| crystal | symmetry | system | theory | remark | result |
|---|---|---|---|---|---|
| MgP2H10O10 | P-1 | Te_P, 1 in 4 | r²SCAN+D3(BJ) | - | total magnetization of the cell 1 Bohr magnetons; maximum atom-resolved spin moment 0.102 Bohr magnetons |
| Ga2Al | P4/mmm | Cd_Ga, 1 in 36 | DFT-r2SCAN | - | energy of substitution 0.24 eV |
| LiScSi2O6(001) slab | C2/c | 5.0 Å film | DFT-r2SCAN | - | ionisation energy 6.40 eV |
| CrCdO6I | P312 | - | DFT-PBEsol | not the ground state | single-crystal elastic constant C13 71.82 GPa; single-crystal elastic constant C33 135.2 GPa; single-crystal elastic constant C44 36.40 GPa; maximum atom-resolved spin moment 2.253 Bohr magnetons; Poisson's ratio (Voigt–Reuss–Hill average) 0.317; polycrystalline longitudinal sound velocity 5.706 km/s |
| cadmium monoxide(001) slab | Pm-3n | 11.4 Å film | DFT-r2SCAN | - | EA 5.37 eV |
| HfZr5NbN7 | R3m | Hf_Zr^0 (site 4 of 5), 42-atom cell, from the pure elements | PET-OMat-S (machine-learned potential) | - | formation energy E_f -0.05 eV |
| Cu2Ga2Te3S | C2 | - | WC | doubtful: it includes the strain energy of another functional's geometry | ΔE_f -0.32 eV/atom |
| Cs2MoOF5 | - | (100)-oriented film, about 10 Å thick ({110} on the underlying cubic axes), with Br for the outermost F | HSE12 | - | ionisation energy 6.64 eV |
| Mn3Pd7 | C2/m | - | DFT-PBEsol | not the ground state | unit-cell edge length a 13.93 Å; unit-cell parameter b 3.901 Å; length of lattice vector c 5.426 Å; calculated density 10.53 g/cm3; average nearest-neighbor distance ⟨d_NN⟩ 2.653 Å; cell angle beta (conventional cell) 103.4 degrees |
| Ca2AuO2Br(11-20) slab | R-3m | 7.5 Å film | DFT-HSE06 | - | ionisation energy 5.18 eV |
| TmSeO3Cl(010) slab | Pnma | 10.3 Å film | DFT-PBEsol | - | average nearest-neighbor distance ⟨d_NN⟩ 1.949 Å; vertical distance between the film's topmost and bottommost nuclei 9.412 Å; minimum nearest-neighbour distance 1.683 Å |
| K2Cu3Se4O12 | P-1 | Cl_O (site 5 of 6), 1 in 24 | DFT-HSE06 | - | calculated widest band gap in the vicinity of the Fermi level 1.351 eV; calculated gap between the highest occupied and lowest unoccupied levels 0.516 eV; total magnetization of the cell 5 Bohr magnetons; maximum atom-resolved spin moment 0.787 Bohr magnetons |